DFT results

formula  symmetry  functional  E_form [eV atom⁻¹]
Hg3S2Se  C2/c  PBEsol  -0.15
triclinic ScBr2Cl  P1, No. 1  rVV10  -2.13